Simulation summary

A Si atom (in C3H9Si; bonded to 3 C, and to O of the surface) of reacted SiHMe3 (split into C3H9Si (on O) and H (on Zn)) on hydroxylated (0001) surface of wurtzite ZnO with 5.6 bridging OH groups per nm² (adsorbed at an areal density of 0.92/nm²) was studied in HSE06 ΔSCF on r²SCAN+rVV10 geometries (remark: not checked against measurements; the slab has an unscreened polarization field; other products may be lower), where its core-level Si 2p3/2 binding-energy shift (relative to Si bonded to H and 3 C in gaseous SiHMe3) equals -2.57 eV.

Within r²SCAN+rVV10 with PBEsol's Born charges and ε∞, rutile TiO2 with 1 Ga for Ti and 1 Sb for Ti in 16 formula units (lowest arrangement found, stress-free, space group Fmm2, the ideal rutile cell's axes a ≤ b, single domain at 0 K and fixed strain) (remark: this method missed its lab check; functionals disagree over twofold along one direction; the cell is polar, so this may be a frozen ferroelectric's response; undoped rutile TiO2 comes out much too soft) is found to have a smallest eigenvalue of the static dielectric tensor of 258, a principal static dielectric constant ε_2 (ε_1 ≤ ε_2 ≤ ε_3) of 281 and a largest principal zero-frequency dielectric constant of 334.

Within r²SCAN+rVV10, the etch step (*Ge)3Ge(CH3) + HF(g) → (*Ge)2GeF(CH3) + *GeH (HF breaking the Ge-Ge back bond) on H-terminated Ge(111) with one H per top-layer Ge atom (1.25 nm² surface cell) is found to have a zero-point correction to the activation barrier from the adsorbed state of -0.10 eV, a ZPE correction to E_TS (referenced to separated reactants) of -0.05 eV, a zero-point correction to the adsorption energy before reaction of 0.05 eV and a zero-point energy correction to the reaction energy, from separated reactants to product of 0.02 eV.

Within one-shot HSE06 on r²SCAN+rVV10 orbitals and geometries, a t-ZrO2 (101) slab in vacuum (P42/nmc, 6 cation layers) (Miller indices for a 3.6 × 3.6 × 5.2 Å cell, 1×2 supercell, unpassivated, 2 Al_Zr + 1 V_O per 91 Å² cell, dopants in the central layers) (remark: not checked against measurements) is found to have a solution energy E_sol with respect to α-alumina and monoclinic ZrO2 of 0.893 eV per Al.

W at the fcc Ir Σ7 (321)[-111] symmetric tilt GB (1 solute atom per 0.83 nm²) was studied in RPBE (remark: only its sign in r2SCAN was checked against measurements), where its Rice-Wang strengthening energy per solute atom (positive = strengthening, negative = embrittling), solute in its most stable site on either fracture surface equals -0.25 eV.

Within DD-PBE0 on r²SCAN geometries, an added Mg atom in a-CaMgSi2O6 (q = +2 e, Fermi level in mid-gap, arithmetic mean over the global-minimum sites of the cells) (remark: not checked against measurements; a learned potential made the glass) is found to have an E_sol (ref. free Mg atom) of -5.07 eV.

Within r²SCAN+rVV10, initially bare (110)-oriented rutile TiO2 after a surface uptake of 7.8 × 10¹⁴ HBr/cm² (1.15 nm² surface cell) (remark: a rebuilt layer, which a real surface needn't reach; from a provisional projection; sensitive to the slab's thickness) is found to have a ⟨ICOHP⟩ of Br–Ti bonds, added Br bound to 1 Ti of -3.33 eV and a mean bromine–titanium bond order (ICOBI) for added bromine bound to 1 Ti of 0.76.

Within ωB97M-V/SMD//B3LYP-D4, Si–N bond cleavage by HF at SiF2-NH in the SiF2NH(SiH2NH)3 ring (silicon nitride cluster model) in aqueous solution (3 additional explicit water molecules, 1 M etchant, associative mechanism) (remark: this method missed its lab check; the change with temperature is unreliable; ωB97M-V's Si-N barriers are far below those from measured etch rates) is found to have a Gibbs free energy of activation ΔG‡ at 80 °C for the greatest climb from the reactants or any previously reached minimum of 47.0 kJ/mol and a log10 of the Eyring rate constant per bond (s⁻¹) at 80 °C and 1 M etchant of 5.9.